Computed values

| formula | space group | system | functional | remark | result |
|---|---|---|---|---|---|
| diamond cubic Si | Fd-3m | Zn on Si's site next to Zn on Si's site, net spin 2 μB at charge 0 and 1 μB at charge -1 | r²SCAN | the spin is unsure; a lower electronic state was found; such barriers missed their lab check, and real ones can be far lower | Marcus barrier for valence-band hole capture by the -1 charge state 0.15 eV |
| monolayer WS2 | - | one impact of a neutral 25 eV Ar atom, incident along the normal, on a line that passes 1.08 Å from S at the top and 1.12 Å from W 1.6 Å below the top, slab at 0 K, depths below the host's highest atom, negative above it | r2SCAN molecular dynamics | one trajectory, not a mean | E_kin,slab(t = 67.4 fs) 8.67 eV; E_kin,slab(t = 85.5 fs) 4.63 eV; E_kin,slab(t = 100.3 fs) 3.54 eV; E_kin,slab(t = 127 fs) 2.90 eV; E_kin,slab(t = 140 fs) 3.27 eV; E_kin,slab(t = 180.6 fs) 11.85 eV |
| Cu2O | Pn-3m | Zn on Cu's site next to interstitial H, charge 0, C1 but nearly Cs symmetry, atom: the defect's H, with 1 Zn and 3 Cu as neighbours | r²SCAN | the structure may be metastable in r2SCAN | largest eigenvalue of the on-site force-constant matrix (all other atoms held fixed) 9.07 eV/Å²; intermediate principal value of the onsite force-constant tensor Φ_ii (all other atoms clamped) 1.94 eV/Å²; minimum principal value of the onsite force-constant tensor Φ_ii (all other atoms clamped) 0.73 eV/Å²; harmonic zero-point energy difference (H minus D) 49 meV |
| single In atom adsorbed on Ru(0001) with a monolayer of H in the fcc hollow sites | - | - | RPBE | the same calculation in r2SCAN+rVV10 missed its lab check on barriers | activation energy for adatom hopping along the easiest direction 0.051 eV |
| amorphous SiO2 of low density | - | reaction Si-O + HCl → Si-Cl + H-O of one molecule with one Si-O bond, at one 1.62 Å bond picked for a low transition state, with the attacked Si bonded to 4 O, and the leaving O to 2 Si at an angle of 129° to the bond | r2SCAN+rVV10 | this method missed its lab check on reaction energies; the glass is a bond-switching model; the attacked bond doesn't fully break | reaction Gibbs energy at 25 °C and 1 bar partial pressure of each gas 1.03 eV; reaction Gibbs energy at 400 °C and 1 bar partial pressure of each gas 1.60 eV; reaction Gibbs energy at 900 °C and 1 bar partial pressure of each gas 2.33 eV |
| zircon-type hafnium orthosilicate | - | Zn_Hf center, charge -1, spin 1/2, about Cs symmetry | r2SCAN on HSE06 geometries | this charge is never the stable one | total net spin on hafnium atoms -0.01 electrons; total net spin on oxygen atoms 1.03 electrons; total net spin on silicon atoms -0.02 electrons; total net spin on zinc atoms 0.00 electrons |
| cubic boron arsenide | F-43m, #216 | As_B center, net spin 0 μB at charge +2 and 1 μB at charge +1 | r²SCAN | such energies were too low in their lab check | photon energy of vertical emission on electron capture at charge +2, if radiative 0.84 eV; optical ionization energy (vertical) for electron detrapping from charge +1 0.98 eV; vertical luminescence energy for valence-band hole capture, initial defect charge +1 0.40 eV; E_opt (vertical), hole photoionization to the valence band from charge +2 0.54 eV |
| zincblende gallium(III) arsenide | - | Ta_i center, charge +2, spin 3/2, about Td symmetry, nucleus: Ga with 4 As at 2.45 to 2.46 Å, 8.39 Å from the atom with the most spin, mean of 24 alike | DD-PBE0 on HSE06 geometries | the isotropic part lacks core polarization | isotropic hf interaction constant a of ⁶⁹Ga 1.48 MHz; axial hyperfine coupling constant b of ⁶⁹Ga (with A∥ = a + 2b) 0.13 MHz |
| the transition state of the gas-phase oxidative addition RhCl(PF3) + HBr → RhHBrCl(PF3) | - | triplet path | ωB97X-D3(BJ) | - | unsigned imaginary frequency ν_i 251 cm-1; Hirshfeld fragment charge (first reactant) 0.06 e; spin density summed over the first reactant's atoms 1.79 |
| monoclinic BiSbTe3 | P2/m, #10 | Li_i center, an ordered alloy, in the growth that favours it most, with chemical potentials relative to the elements of -1.66 eV for Li | r2SCAN+rVV10 with HSE06 band edges + a hydrogenic model with r2SCAN's band mass | an unsure finite-size correction; a lower state may be missing; not checked against measurements | formation energy (charge 0, Fermi level at VBM) 0.68 eV |
| the reaction H2* → 2 H* on Mo(110) precovered with 4.5 N(CH3)2 per nm² | - | 1.12 nm² cell | harmonic transition-state theory on RPBE//rev-vdW-DF2 | the layer rearranges into a higher form than its reference, and a lower one may exist; any barrier to entering the layer is left out; no saddle, as the path falls straight to the products | log10 of the unblocked reaction probability per gas-surface encounter at 300 °C (no blocking by the layer) -3.9 |
| amorphous 3:1:1 indium-gallium-zinc oxide | - | O atom (bonded to 3 In and 1 Ga; 3.68 Å from the defect) at an O vacancy holding one H (charge -1; as H on metal; the missing O was bonded to 2 In and 2 Zn; nearest metals Zn at 1.7 Å, In at 1.9 Å, Zn at 2.2 Å, In at 2.4 Å and Zn at 3.3 Å) | r²SCAN | such values missed their lab check; a learned potential made the glass; it may ionize in a larger cell; metals trap two of the electrons, and in HSE06 such forms are almost never as stable as charge +1 | ¹⁷O quadrupolar coupling constant C_Q -3.69 MHz; asymmetry parameter η of the electric field gradient tensor 0.70 |
| gas-phase protolysis Mo((CH3)3CN)2Cl2 + HCOOH → Mo((CH3)3CN)2(HCOO)Cl + HCl | - | - | transition-state theory with Eckart tunneling on r2SCAN-D4//ωB97X-D3(BJ) | the same calculation in ωB97M-V missed its lab check on rates; a lower saddle may exist | log10 of the bimolecular rate constant in cm³/(molecule·s) at 100 °C (high-pressure limit) -17.7; log10 of the bimolecular rate constant in cm³/(molecule·s) at 200 °C (high-pressure limit) -17.2; log10 of the bimolecular rate constant in cm³/(molecule·s) at 300 °C (high-pressure limit) -16.8; log10 of the bimolecular rate constant in cm³/(molecule·s) at 400 °C (high-pressure limit) -16.5 |
| CoCl adsorbed on the Cl-precovered (8.5 nm⁻²), Co/Si-terminated CoSi(100) surface | - | 1.17 nm² cell | rev-vdW-DF2 | the surface itself rearranges; the layer rearranges into a higher form than its reference, and a lower one may exist; an adsorbed state may be short-lived | adsorbate net charge from Bader charge analysis -0.33 e; change in work function due to adsorption 0.37 eV; highest-frequency harmonic mode of the adsorbate 397 cm-1 |
| Al(CH3CH(CH2)CH3)3 adsorbed on Al/Cu-terminated θ-CuAl2(101) | - | - | rev-vdW-DF2 | this method missed its lab check; some starts fell apart, so it may be short-lived | surface binding energy of the adsorbate, E_b (negative if bound) -1.13 eV; formation energy w.r.t. Al(s) + CH4(g) + H2(g) 6.67 eV |
| TaB2 | P6/mmm | Ag on B's site | RPBE on r2SCAN geometries | not checked against measurements | solution energy of Ag relative to bulk Ag and bulk B 4.70 eV |
| elementary step CH3C(CH)NH2* + * → CH3C(C)NH2* + H* on Pt(111) | - | - | optB88-vdW//rev-vdW-DF2 | not checked against measurements | reaction energy relative to isolated adsorbed species, without coadsorbate interactions -0.33 eV |
| amorphous HfO2 with 6.7 OH/nm² | - | band of the O-H stretch of weakly hydrogen-bonded OH bonded to two Hf (the higher in wavenumber of 2 such; 2 modes per cell) at the reacting site before the step O-H* + O-HfCl3* → (O)2HfCl2* + HCl (earlier: HfCl4 binds at O-H and loses Cl as HCl), 1.2 nm² cell | PBEsol | one small patch, and a learned potential made the glass | average interatomic distance in the bonds that stretch 0.976 Å |
| transition state for the oxidative addition reaction Rh(CH2CHCH2)(CO) + CH3OH → RhH(CH2CHCH2)(CH3O)(CO) in the gas phase | - | singlet path | ωB97X-D3(BJ) | - | unsigned imaginary frequency ν_i 961 cm-1; Hirshfeld fragment charge (first reactant) 0.23 e |
| reaction tmeda* → CH3N(CH3)CH2CH2* + N(CH3)2* on Al-terminated Ni2Al3(10-11) | - | tmeda: tetramethylethylenediamine | optB88-vdW//rev-vdW-DF2 | the same calculation in rev-vdW-DF2 missed its lab check | activation barrier relative to the adsorbed reactant 1.04 eV; transition-state energy relative to the gas-phase reactant -0.68 eV |
| InAl3As4 | P-43m | Au on Al's site, an ordered alloy | r2SCAN with HSE06 band edges | such peaks were too low in GaN | emission peak energy for radiative hole capture in charge state -2 1.10 eV |
| wurtzite aluminum nitride | P6_3mc, #186 | Zr_Al–O_N pair, charge 0, spin 1, about Cs symmetry, nucleus: Al with 1 O at 1.82 Å and 3 N at 1.85 to 1.88 Å, 3.21 Å from the atom with the most spin, mean of 2 alike | HSE06 | the ground state is unsure | ²⁷Al nuclear quadrupole coupling constant (NQCC) 9.13 MHz; η_Q 0.54; site spin magnetisation (Voronoi-cell integration) 0.009 electrons; s-projected spin magnetization within the atom's PAW sphere 0.001 electrons; site-projected net spin of p character (PAW sphere) 0.002 electrons; atomic d spin population ρ_d (PAW sphere) 0.001 electrons |
| HZO | Pc, #7 | Rh_Hf center, polar orthorhombic phase, Hf and Zr in alternate (001) planes, charge 0, spin 1/2, about C1 symmetry, nucleus: Zr with 7 O at 2.08 to 2.30 Å, 3.65 Å from the atom with the most spin | PBEsol on HSE06 geometries | hardly checked against measurements for such a metal; the isotropic part is numerically unsure by about 3 MHz; the isotropic part lacks core polarization | isotropic hyperfine parameter a for zirconium-91 -7.64 MHz |
| monoclinic gallia | - | H_i–C_O pair, on the O site with 3 Ga neighbours at a mean 1.91 Å, net spin 0 μB at charge +3 and 1 μB at charge +2, in a metastable form at charge +3 | HSE06 | it has rearranged away from the named sites; one charge is never the lowest (negative U) | (3+/2+) charge transition level above the VBM 1.96 eV; (3+/2+) charge transition level below the CBM 2.25 eV |